Computed values

PBEsol predicts that NaZnSb (space group P6₃mc) has a lowest optical phonon at the zone centre (negative if imaginary) of 76.48 cm⁻¹.
PBEsol predicts that Mg₂Hg₃Zn₃Te₈ (space group P3m1) has a lowest optical phonon at the zone centre (negative if imaginary) of 13.15 cm⁻¹, a mean lattice thermal conductivity at 300 K of 1.503 W/(m K), a lattice thermal conductivity across the c axis at 300 K of 1.777 W/(m K) and a mean lattice thermal conductivity at 300 K with a single isotope of each element of 1.523 W/(m K).
PET-MAD-S 1.6 (machine-learned potential) gives ZnTl₂Se₄ (space group I-42m) a lowest optical phonon at the zone centre (negative if imaginary) of 46.23 cm⁻¹, a mean lattice thermal conductivity at 300 K of 3.125 W/(m K), a lattice thermal conductivity across the c axis at 300 K of 3.110 W/(m K), a lattice thermal conductivity along the c axis at 300 K of 3.156 W/(m K) and a mean lattice thermal conductivity at 300 K with a single isotope of each element of 3.153 W/(m K).
MACE-MPA-0 (machine-learned potential) gives CsPbInCl6 (space group P312) (-2.4% uniaxial strain along [11-20]) a lowest optical phonon at the zone centre (negative if imaginary) of 26.28 cm⁻¹.
SevenNet-0 (machine-learned potential) gives Na₂PbOTe (space group P4/mmm) a lowest optical phonon at the zone centre (negative if imaginary) of -178.4 cm⁻¹.
PET-MAD-S 1.6+D3(BJ) (machine-learned potential) gives B₂ClBr₅ (space group Pm) (P = 4 GPa) a lowest optical phonon at the zone centre (negative if imaginary) of 52.38 cm⁻¹.
rVV10 predicts that SrPbCu₂O₂Se₂ (space group P3m1) (in the unit cell of SrPbCu₂O₂S₂) has a lowest optical phonon at the zone centre (negative if imaginary) of 36.66 cm⁻¹.
PET-MAD-S 1.6 (machine-learned potential) predicts that Sn₅S₂Se₃ (space group I4/mmm) has a lowest optical phonon at the zone centre (negative if imaginary) of -103.3 cm⁻¹.
rVV10 predicts that Sn3TeSe5 (space group R3) (remark: doubtful: it relaxed to a cell whose proportions differ from the given one's by over 8%) has a lowest optical phonon at the zone centre (negative if imaginary) of 49.08 cm⁻¹.
PET-MAD-S 1.6 (machine-learned potential) gives Mg₃Pt₃Ge (space group R-3m) a lowest optical phonon at the zone centre (negative if imaginary) of 10.67 cm⁻¹.
PBEsol predicts that InGa₄P₂As₃ (space group R3m) has a lowest optical phonon at the zone centre (negative if imaginary) of 41.03 cm⁻¹.
r²SCAN predicts that LiSrAs (space group P4/nmm) (on the lattice of LiSrP) has a lowest optical phonon at the zone centre (negative if imaginary) of 98.02 cm⁻¹.